{"compound": "amorphous InGaZnO4", "system": "O atom (neighbours Ga at 1.92 Å (which has 4 O), Zn at 1.97 Å (4 O), In at 2.13 Å (5 O), Zn at 2.25 Å (5 O); 2.48 Å from the defect) at an O vacancy (charge 0; the missing O was bonded to 3 In and 1 Ga; nearest metals Ga at 1.8 Å, In at 2.0 Å, In at 2.3 Å, In at 2.6 Å and Ga at 3.6 Å)", "method": "r²SCAN with half a core hole", "remark": "such values missed their lab check; a learned potential made the glass; it may ionize in a larger cell", "shift in the O K-edge absorption threshold with respect to the same atom without the defect [eV]": -0.72, "defect-induced shift of the same atom's O K-edge absorption centroid [eV]": -0.42}
{"compound": "α-cristobalite SiO2(101) with 4.9 single silanols per nm²", "system": "Al atom (bonded to 3 Br, and to O of the surface) of intact adsorbed AlBr3, coverage 0.61 per nm²", "method": "PBEsol ΔSCF on r²SCAN+rVV10 geometries", "remark": "not checked against measurements", "Al 2p3/2 binding energy shift relative to Al bonded to 3 Br in gas-phase AlBr3 [eV]": -1.36}